Computed values

compound & symmetry & method & calculated widest gap in the density of states around E$_{F}$ [eV] & calculated occupied-unoccupied gap [eV] \\
\hline
TiSc$_{2}$SrO$_{6}$ & Pmn2$_{1}$ & GW (G₀W₀@r²SCAN) & 5.175 & 5.175 \\
SnZnSi$_{2}$O$_{7}$ & C2/c & sX-LDA & 4.756 & 4.756 \\